First-principles data

OH-terminated a-SiO2, 4.1 OH/nm², etch step (*O)SiF3 + H2O(g) → *OH + SiF3(OH)(g) (H2O breaking the last Si-O back bond; once the site has reacted with 2 HF), initial bond lengths at one Si site: Si–F 1.56, 1.57, 1.57 Å, Si–O 1.60 Å, cell area 1.45 nm² | rev-vdW-DF2//r2SCAN+rVV10 (remark: not checked against measurements; a better way to the gas may need less; one patch of a glass that a learned potential made; one site of one small amorphous model; the surface is metastable, as it has a lower form) | ΔE_des of the gaseous product 0.65 eV